Simulation summary

crystal & symmetry & case & functional & remark & result \\
\hline
Rh$_{3}$Ni$_{2}$ & R$\bar{3}$m & - & SevenNet-l3i5 (machine-learned potential) & - & G$_{VRH}$ 85.87 GPa; Young's modulus (Voigt–Reuss–Hill average) 232.1 GPa; elastic stiffness constant C$_{11}$ 417.8 GPa; elastic stiffness constant C$_{12}$ 212.6 GPa; elastic stiffness constant C$_{13}$ 169.1 GPa; elastic stiffness constant C$_{33}$ 405.0 GPa \\
TaMoSi2C4 & P3m1 & P3m1 order with 10% unlike pairs & N12-SX & doubtful: it includes the strain energy of another functional's geometry & energy relative to the P3m1 ordering with 20% unlike pairs 9.852 meV atom⁻¹ \\
Cd6Zn & R-3 & - & DFT-HSE06 & - & calculated band gap E$_{g}$ 0.00 eV \\
FePt$_{6}$Ni & P4/mmm & +4.5% (001) biaxial strain, out-of-plane dimension fixed & PBEsol+DMFT & - & maximum long-time d-shell magnetic moment in the paramagnetic phase 2.853 μB; largest instantaneous d-electron local moment 2.991 μB \\